r²SCAN run on rhombohedral LuAuO2 (space group R-3m, #166) (remark: doubtful: two programs disagree under PBEsol) finished: hole mass (harmonic mean over directions) = 0.522 m_e
PBEsol run on tetragonal Na3Hg2In3Te8 (space group P-4, #81) finished: hole mass (harmonic mean over directions) = 0.254 m_e
PBEsol run on K3H2F (space group P-3m1) (remark: doubtful) finished: hole mass (harmonic mean over directions) = 2.240 m_e
PBEsol run on tetragonal Ga4SiGeTe2 (space group I-4, #82) finished: hole mass (harmonic mean over directions) = 0.093 m_e, shear modulus (Hill average) = 31.30 GPa, Young's modulus (Hill average) = 78.64 GPa, highest zone-centre vibration of the computed cell = 382.5 cm⁻¹, energy of mixing from Ga2SiTe and Ga2GeTe in the I-42d structure = 0.487 meV/atom, Poisson's ratio (Hill average) = 0.256
PBEsol run on cubic NbRhSi (space group F-43m, #216) finished: hole mass (harmonic mean over directions) = 0.389 m_e, shear modulus (Hill average) = 81.58 GPa, Young's modulus (Hill average) = 215.8 GPa, elastic constant C11 = 283.0 GPa, elastic constant C12 = 162.7 GPa
PBEsol+D3(BJ) run on monoclinic KTlS (space group P21/m, #11) finished: hole mass (harmonic mean over directions) = 0.664 m_e
r2SCAN+D3(BJ) run on tetragonal Cs3RbSe2 (space group P-4m2, #115) finished: hole mass (harmonic mean over directions) = 2.064 m_e
r²SCAN run on rhombohedral Sc4Y3N7 (space group R3m, #160) finished: hole mass (harmonic mean over directions) = 0.403 m_e
r²SCAN run on tetragonal Mg2LiGaS4 (space group I-42m, #121) finished: hole mass (harmonic mean over directions) = 0.754 m_e
TM run on rhombohedral CaB2SiO6 (space group R-3, #148) (remark: doubtful) finished: hole mass (harmonic mean over directions) = 2.739 m_e
LDA run on trigonal Al2GaN3 (space group P-3m1, #164) (remark: doubtful) finished: hole mass (harmonic mean over directions) = 1.460 m_e
r²SCAN run on tetragonal CsSrP (space group P4/nmm, #129) finished: hole mass (harmonic mean over directions) = 1.062 m_e
mTASK run on ScBi3Se2Te4 (space group Pm) (remark: doubtful) finished: hole mass (harmonic mean over directions) = 0.852 m_e
r²SCAN run on tetragonal Na4Be4As3P (space group I4mm, #107) finished: hole mass (harmonic mean over directions) = 0.327 m_e, highest zone-centre vibration of the computed cell = 559.2 cm⁻¹, energy of mixing from NaBeP and NaBeAs in the P4/nmm structure = 1.549 meV/atom
PBEsol run on monoclinic AgGaSeTe (space group Cc, #9) (remark: doubtful: the gap is so narrow that the bands may be inverted) finished: hole mass (harmonic mean over directions) = 0.073 m_e
SCAN+rVV10 run on cubic Mg4TiSiO8 (space group F-43m, #216) finished: hole mass (harmonic mean over directions) = 2.192 m_e, energy of mixing from Mg2SiO4 and Mg2TiO4 in the Fd-3m structure = 14.58 meV/atom
PBEsol+D3(BJ) run on Be4CdZn3S8 (space group P3m1) finished: hole mass (harmonic mean over directions) = 0.727 m_e
LDA run on tetragonal CaSnTe2 (space group P4/mmm, #123) finished: hole mass (harmonic mean over directions) = 0.055 m_e
PBEsol run on Ga2CO (space group I-42d) finished: hole mass (harmonic mean over directions) = 0.903 m_e, shear modulus (Hill average) = 75.82 GPa, Young's modulus (Hill average) = 194.9 GPa, elastic constant C11 = 196.4 GPa, elastic constant C12 = 130.6 GPa
PBEsol run on rhombohedral NaAg2AlF6 (space group R-3, #148) (remark: doubtful) finished: hole mass (harmonic mean over directions) = 5.431 m_e
LDA run on orthorhombic zirconium orthogermanate (ZrGeO4) (space group Cmmm, #65) finished: hole mass (harmonic mean over directions) = 1.656 m_e, shear modulus (Hill average) = 111.8 GPa, Young's modulus (Hill average) = 289.3 GPa, Poisson's ratio (Hill average) = 0.294, longitudinal speed of sound in a polycrystal = 8.126 km/s
r²SCAN run on rhombohedral BaMgTe2 (space group R3m, #160) finished: hole mass (harmonic mean over directions) = 0.321 m_e
r²SCAN run on monoclinic Ag2In2SSe3 (space group C2, #5) finished: hole mass (harmonic mean over directions) = 0.212 m_e
PBEsol run on ZnAlPO (space group Pca21) finished: hole mass (harmonic mean over directions) = 0.794 m_e, shear modulus (Hill average) = 39.10 GPa, Young's modulus (Hill average) = 103.3 GPa, highest zone-centre vibration of the computed cell = 622.0 cm⁻¹, Poisson's ratio (Hill average) = 0.321, longitudinal speed of sound in a polycrystal = 6.279 km/s
WC run on ScInN2 (space group P3m1) (remark: doubtful) finished: hole mass (harmonic mean over directions) = 0.556 m_e
LDA run on rhombohedral Mg3Al2O6 (space group R3m, #160) finished: hole mass (harmonic mean over directions) = 3.308 m_e
r²SCAN run on Sr2NF (space group R-3m) (remark: doubtful) finished: hole mass (harmonic mean over directions) = 3.066 m_e
TM run on orthorhombic B5NAs4 (space group Imm2, #44) finished: hole mass (harmonic mean over directions) = 0.240 m_e
optB88-vdW run on Na3LiBe2S4 (space group Cm) (remark: doubtful) finished: hole mass (harmonic mean over directions) = 2.156 m_e
LAK run on monoclinic InAlGaAs2P (space group Cm, #8) finished: hole mass (harmonic mean over directions) = 0.242 m_e
LDA run on orthorhombic K2OsO2Br2Cl2 (space group Fmmm, #69) (remark: doubtful) finished: hole mass (harmonic mean over directions) = 1.673 m_e
r2SCAN+D3(BJ)-ATM run on tetragonal FrTl2NbSe4 (space group I-42m, #121) finished: hole mass (harmonic mean over directions) = 0.613 m_e, highest zone-centre vibration of the computed cell = 315.5 cm⁻¹